First-principles data

formula	space group	system	method	result	lab value
CsNbF6	Cmcm	-	PBE	mass per unit volume 2.01 g cm⁻³; formation energy ΔEcp relative to the most competing phases 15 meV atom⁻¹; E_coh 5.02 eV/atom	-
SrPdSb	Pnma	-	r2SCAN	mass per unit volume 7.02 g cm⁻³; formation energy ΔEcp relative to the most competing phases 27 meV atom⁻¹; E_coh 3.80 eV/atom; N(EF) 0.53 per eV per atom	-
Co4I3Br9	C2	no spin	r2SCAN+rVV10	mass per unit volume 5.41 g cm⁻³; E_coh 2.73 eV/atom	-
rutile NbO2	-	-	r2SCAN	mass per unit volume 5.87 g cm⁻³; formation energy ΔEcp relative to the most competing phases 51 meV atom⁻¹; E_coh 6.78 eV/atom; N(EF) 0.48 per eV per atom	density 5.9 g/cm³ (rutile type); NbO2 (tetragonal, I41/a): cohesive energy 6.9272 eV per atom (0 K)
trirutile-type LiV2F6	-	-	r2SCAN	mass per unit volume 3.69 g cm⁻³; E_coh 5.03 eV/atom; N(EF) 0.31 per eV per atom	-
MgF2·4H2O	I4/m	-	r2SCAN+D3	mass per unit volume 1.76 g cm⁻³; formation energy ΔEcp relative to the most competing phases 49 meV atom⁻¹	-
Sr3P4	Fdd2	-	r2SCAN	mass per unit volume 3.51 g cm⁻³; formation energy ΔEcp relative to the most competing phases -16 meV atom⁻¹; E_coh 3.85 eV/atom	-
NbS2Cl2	C2/m	-	r2SCAN	mass per unit volume 3.29 g cm⁻³; formation energy ΔEcp relative to the most competing phases -42 meV atom⁻¹; E_coh 4.20 eV/atom	density 3.45 g/cm³ (monoclinic, X-ray density)
Na2CeO3	Cmmm	treated as non-magnetic	r2SCAN	mass per unit volume 4.38 g cm⁻³; E_coh 5.10 eV/atom	-
CuTaS3	Pnma	-	PBE	mass per unit volume 5.58 g cm⁻³; formation energy ΔEcp relative to the most competing phases -15 meV atom⁻¹; E_coh 4.95 eV/atom	-
CeCuGe	P63/mmc	-	PBE	mass per unit volume 7.39 g cm⁻³; formation energy ΔEcp relative to the most competing phases -52 meV atom⁻¹; E_coh 4.46 eV/atom; N(EF) 1.56 per eV per atom	-
GaSnPN4	I-4	-	r2SCAN	mass per unit volume 5.24 g cm⁻³; E_coh 4.45 eV/atom	-